DFT results

Calculations on arsenic substituting for selenium (As_Se) in CuAuSe4 in P2_1/m (Wyckoff 2e, x = 0.57, y = 0.25, z = 0.63) with r²SCAN with HSE06 band edges yield a unpaired electrons (charge 0) of 1 and a unpaired electrons (charge -1) of 0.00.